DFT results

GaN3Sr3 (P6_3/m, hexagonal) by the study of doping limits (r2SCAN+rVV10, against HSE06's band edges) -> n-type doping limit below the conduction-band bottom -1.361 eV, p-type doping limit above the valence-band top 0.83 eV
K2NiF4-type dicalcium germanate (I4/mmm, tetragonal) by the study of doping limits (r2SCAN, against HSE06's band edges) -> n-type doping limit below the conduction-band bottom 1.14 eV, p-type doping limit above the valence-band top 0.98 eV
thortveitite-type erbium pyrosilicate by the study of doping limits (r2SCAN, against HSE06's band edges) -> n-type doping limit below the conduction-band bottom 0.76 eV, p-type doping limit above the valence-band top 1.34 eV
ZnGa2GeN4 (I-42m) by the study of doping limits (r2SCAN, against HSE06's band edges) -> n-type doping limit below the conduction-band bottom 0.28 eV, p-type doping limit above the valence-band top 1.76 eV
In5Sb3SnTe (P1, triclinic) by the study of doping limits (r2SCAN+rVV10, against HSE06's band edges) -> n-type doping limit below the conduction-band bottom -0.201 eV, p-type doping limit above the valence-band top 0.21 eV
MgCdTe2 (P-4m2) by the study of doping limits (r2SCAN+rVV10, against HSE06's band edges) -> n-type doping limit below the conduction-band bottom 0.04 eV, p-type doping limit above the valence-band top 0.12 eV, higher doping limit 0.12 eV
YAlTeO6 (P-31c) by the study of doping limits (r2SCAN, against HSE06's band edges) -> n-type doping limit below the conduction-band bottom 1.25 eV, p-type doping limit above the valence-band top 1.58 eV
CsHoS2 (R-3m) by the study of doping limits (r2SCAN+rVV10, against HSE06's band edges) -> n-type doping limit below the conduction-band bottom -0.93 eV, p-type doping limit above the valence-band top -0.22 eV, higher doping limit -0.22 eV
AgGaHg2Te4 (I-42m, tetragonal) by the study of doping limits (r2SCAN, against HSE06's band edges) -> n-type doping limit below the conduction-band bottom -0.25 eV, p-type doping limit above the valence-band top 0.15 eV, higher doping limit 0.15 eV
As4Au3Dy3 (I-43d, cubic) by the study of doping limits (r2SCAN, against HSE06's band edges) -> n-type doping limit below the conduction-band bottom 0.57 eV, p-type doping limit above the valence-band top 0.09 eV
Bi2Ca2Se5 (P-3m1, trigonal) by the study of doping limits (r2SCAN+rVV10, against HSE06's band edges) -> n-type doping limit below the conduction-band bottom 0.30 eV, p-type doping limit above the valence-band top 0.34 eV, higher doping limit 0.34 eV
BiLaOTe2 (P4/nmm, tetragonal) by the study of doping limits (r2SCAN+rVV10, against HSE06's band edges) -> n-type doping limit below the conduction-band bottom -0.16 eV
BeGeK2Te4 (I-42m, tetragonal) by the study of doping limits (r2SCAN+rVV10, against HSE06's band edges) -> n-type doping limit below the conduction-band bottom 0.16 eV, p-type doping limit above the valence-band top 0.39 eV
Bi3Cl7Se (P3m1, trigonal) by the study of doping limits (r2SCAN+rVV10, against HSE06's band edges) -> n-type doping limit below the conduction-band bottom 0.80 eV
chalcopyrite BeSnAs2 (I-42d) by the study of doping limits (r2SCAN+rVV10, against HSE06's band edges) -> n-type doping limit below the conduction-band bottom 0.12 eV, p-type doping limit above the valence-band top -0.40 eV
zincblende Ge0.5Si0.5 by the study of doping limits (r2SCAN+rVV10, against HSE06's band edges) -> n-type doping limit below the conduction-band bottom -0.65 eV, p-type doping limit above the valence-band top -1.50 eV